Formula  Symmetry  Theory  Remark  Formation energy referenced to the P31m phases of Ti<sub>3</sub>S<sub>5</sub>Te and Ti<sub>3</sub>Se<sub>5</sub>Te [meV/atom]
Ti<sub>3</sub>Se<sub>2</sub>S<sub>3</sub>Te  P1  HSE06+D3(BJ)  doubtful: it includes the strain energy of another functional's geometry  0.326